Compound	Symmetry	Functional	Modulus of rigidity [GPa]	Elastic modulus (E) [GPa]
hexagonal TiHgTe₂	P6₃/mmc	r2SCAN	11	28
Ta2NbN3	P-62m	r2SCAN	193	483
tetragonal AgTi₂N	P4/nmm	r2SCAN	83	210
Zr7C2N6	P4332	PBEsol	157	382
Mg3VO4	P2/c	r2SCAN+U	127	306
cubic Sc₆Ge₂VS₆	Fm3̄m	r2SCAN	59	143
tetragonal CuRh₃	P4/nmm	r2SCAN	125	320
triclinic Mo₃NbCs₈O₁₆	P1̄	r2SCAN+U	9	24
monoclinic TaLaOF₆	P2₁	r2SCAN	23	59
rhombohedral Hf₃NaN₄	R3̄m	r2SCAN	110	270
tetragonal AlCoFe₆	P4/mmm	r2SCAN	90	231
orthorhombic Re₂MgN₄	Pbcn	r2SCAN	107	273